DFT results

1. Sr₅S₄Se in #12: hybrid DFT (HSE06) calculated band-gap energy 3.31 eV
2. SrPtGa₃ in #63, (100) surface plane, 6.3 Å thick: HSEsol (remark: doubtful: it includes the strain energy of another functional's geometry) surface energy 1.24 J/m^2
3. Hf₂MoPtSi₂ in #26, (110) surface plane, 10.1 Å thick: rev-vdW-DF2 (remark: doubtful: it includes the strain energy of another functional's geometry) surface energy 2.62 J/m^2
4. Ta₂TiO₆ in #136, (001) surface plane, 17.8 Å thick: hybrid DFT (HSE06) E_vac − E_F 3.49 eV
5. Hf₅AlSn₂ in #15, V_{Hf}⁰ (6-fold site), 32 atoms/cell: DFT (r2SCAN) electronic DOS in a window of about ±0.4 eV centered on the Fermi energy 0.841 states/eV per atom
6. Sc₆RuGe₂ in #189: DFT (r2SCAN) cell length a 7.258 Å, lattice parameter c 4.032 Å, D_calc 4.658 g/cm³, mean distance to the closest neighbouring atom 2.810 Å, minimum distance between any two atoms 2.696 Å
7. W3Mo3Al2 in Pmm2, V substituting for W (site 1 of 2), 1 in 12: DFT (r2SCAN) cell length a 4.925 Å, lattice constant b 4.993 Å, lattice parameter c 4.935 Å, mean dopant–neighbour distance over the 14 closest atoms 2.865 Å, relative change in volume per atom -0.512 %
8. Ba₇Al₁₃ in #164: r2SCAN+SOC electronic DOS in a window of about ±0.4 eV centered on the Fermi energy 0.433 states/eV per atom
9. AgZn2GaSe4 in Pm, In substituting for Ga, 1 in 4: r2SCAN+rVV10 (remark: doubtful: it includes the strain energy of another functional's geometry) substitution energy -0.06 eV
10. Ni₄AuIn in #216, Sn_{Au}, 1 out of 4: DFT (r2SCAN) (remark: not the ground state; doubtful) electronic DOS in a window of about ±0.4 eV centered on the Fermi energy 1.017 states/eV per atom
11. WAl5 in P6322, Ir substituting for Al (site 3 of 3), 1 in 30: DFT (LDA) electronic DOS in a window of about ±0.4 eV centered on the Fermi energy 0.289 states/eV per atom
12. CdO in Fm-3m: MS-B86bl (remark: doubtful: the average over energy may be far from the value at the Fermi level itself, and can even change the other way) electronic DOS in a window of about ±0.4 eV centered on the Fermi energy 0.273 states/eV per atom